Q: What does r2SCAN + spin-orbit coupling give for B2O6PbTi (R-3, No. 148)?
A: The SOC-corrected r2SCAN band gap is 2.80 eV.

Q: What does DFT-r2SCAN give for CaGe6Na2O14 (C2, No. 5)?
A: The average Bader volume of Na is 8.9 Å³, the average Bader volume of Ca is 12.0 Å³, the average Bader volume of Ge is 7.3 Å³ and the average Bader volume of O is 14.8 Å³.

Q: What does DFT-r2SCAN give for AgPt2Zn2 (P4/mbm, No. 127)?
A: The occupation n_5d per Pt atom is 9.3, the mean energy of the filled platinum 5d states measured from the Fermi level is -3.14 eV, the occupation n_4d per Ag atom is 9.9, the mean energy of the filled silver 4d states measured from the Fermi level is -4.53 eV, the occupation n_3d per Zn atom is 10 and the mean energy of the filled zinc 3d states measured from the Fermi level is -7.21 eV.

Task: estimate the r2SCAN+U result for IrMn2O6 (Pnnm, No. 58).
Answer: local magnetic moment on Mn 2.91 μB and local magnetic moment on Ir -0.56 μB

Q: What does DFT-r2SCAN give for BCoMn (Pmma, No. 51)?
A: The second-order elastic constant C11 is 428 GPa, the second-order elastic constant C12 is 153 GPa, the second-order elastic constant C13 is 128 GPa, the second-order elastic constant C22 is 354 GPa, the second-order elastic constant C23 is 164 GPa and the second-order elastic constant C33 is 458 GPa.

Q: What does DFT-r2SCAN give for B20 AlPt (P213, No. 198)?
A: The imaginary part of the interband dielectric function at 0.5 eV is 6.8, the imaginary part of the interband dielectric function at 0.75 eV is 6.6, the imaginary part of the interband dielectric function at 1 eV is 17, the imaginary part of the interband dielectric function at 1.25 eV is 52, the imaginary part of the interband dielectric function at 1.5 eV is 47 and the imaginary part of the interband dielectric function at 2 eV is 18.

Q: What does r2SCAN+rVV10 give for K2PbCl8 (C2/m)?
A: The energy above hull (E_hull) is 64 meV atom⁻¹, the E_coh is 2.69 eV per atom, the theoretical density is 2.67 g cm⁻³ and the formation enthalpy with spin-orbit coupling is -1.261 eV per atom.

Q: What does r2SCAN+rVV10 give for C16H20CuMo6N6O22 (P-1, No. 2)?
A: The bulk modulus B is 32 GPa.

Task: estimate the r2SCAN+rVV10 result for PuHI (P4/nmm).
Answer: magnetic moment 2.00 μ_B/atom

Task: estimate the DFT-r2SCAN result for RuSnZr (P-62m, No. 189).
Answer: principal EFG component Vzz at the Zr site 4.02 ×10²¹ V/m², electric field gradient asymmetry η at the zirconium nucleus 0.51, Zr quadrupolar coupling constant CQ (absolute value) 17.1 MHz, position of the highest-frequency peak in the zirconium NQR spectrum 4.90 MHz, principal EFG component Vzz at the Sn site 16.3 ×10²¹ V/m² and electric field gradient asymmetry η at the tin nucleus 0.13

Task: estimate the DFT-HSE06 result for Cl6IrLiRb2 (P-3m1, No. 164).
Answer: calculated band gap Eg 3.45 eV

Task: estimate the DFT-r2SCAN result for La3NO2 (Fddd, No. 70).
Answer: shortest La–N distance 2.57 Å and shortest La–O distance 2.57 Å